Calculated properties

## C22H18CuN2O18Yb2 (space group P-1)
r2SCAN+rVV10 results
sizes of spin moments (with spin-orbit coupling, Yb): 0.84 μB
sizes of spin moments (with spin-orbit coupling, Cu): 0.65 μB
net spin moment (with spin-orbit coupling): 0.83 μB per formula unit

## La3Pd4Ga4 (space group Immm)
r²SCAN results
resistivity times mean free path along worst axis: 35.9 ×10⁻¹⁶ Ω m²